LaY₂ScO₆ (R3, no. 146), [112̄0] axis strained uniaxially by -2%
functional: DFT-PBE
c-axis length: 14.90 angstrom
ρ: 5.281 g/cc
average nearest-neighbor distance: 2.181 angstrom
minimum distance from O to its nearest neighbors: 2.090 angstrom
largest O–ligand distance in the first coordination shell: 2.625 angstrom
strain averaged over the two transverse directions: 0.745 %

LiAuTe (P6₃/mmc, no. 194)
functional: DFT-PBEsol
remark: doubtful
c-axis length: 7.391 angstrom

SiO2 (P6222), -1.5% biaxial strain in the (10-10) plane
functional: DFT-PBEsol
c-axis length: 5.483 angstrom
ρ: 2.436 g/cc
average nearest-neighbor distance: 1.611 angstrom
minimum distance from O to its nearest neighbors: 1.608 angstrom
largest O–ligand distance in the first coordination shell: 1.613 angstrom
out-of-plane strain ε⊥ for the (101̄0) orientation: 1.547 %
experiment: unstrained SiO2 (β-quartz, P6222): a = 4.999, c = 5.459 Å, density 2533 kg/m³ (high-temperature phase)

InGaSb₂ (P3m1, no. 156), -1.2% (101̄0) biaxial strain
functional: DFT-PBEsol
c-axis length: 7.266 angstrom
ρ: 5.719 g/cc
average nearest-neighbor distance: 2.680 angstrom
minimum distance from Sb to its nearest neighbors: 2.638 angstrom
largest Sb–ligand distance in the first coordination shell: 2.800 angstrom
out-of-plane strain ε⊥ for the (101̄0) orientation: 0.830 %

ScTaO4 (I-4m2), +3% uniaxial strain along [100]
functional: DFT-r2SCAN
c-axis length: 10.12 angstrom
ρ: 5.986 g/cc
average nearest-neighbor distance: 1.994 angstrom
minimum distance from Ta to its nearest neighbors: 1.951 angstrom
largest Ta–ligand distance in the first coordination shell: 2.046 angstrom
strain averaged over the two transverse directions: -0.882 %

PbTiO2S (Pmm2), at 3 GPa
functional: DFT-PBEsol
remark: doubtful
c-axis length: 4.118 angstrom

Fe₂PtNi₉ (P4/mmm, no. 123), +4.5% (100) biaxial strain
functional: DFT-PBEsol
c-axis length: 11.01 angstrom
ρ: 10.24 g/cc
average nearest-neighbor distance: 2.444 angstrom
minimum distance from Ni to its nearest neighbors: 2.408 angstrom
largest Ni–ligand distance in the first coordination shell: 2.693 angstrom
out-of-plane strain ε⊥ for the (100) orientation: -5.640 %

beta-quartz germania
functional: DFT-PBEsol
remark: doubtful
c-axis length: 5.897 angstrom
average nearest-neighbor distance: 1.736 angstrom
minimum distance from O to its nearest neighbors: 1.736 angstrom
largest O–ligand distance in the first coordination shell: 1.736 angstrom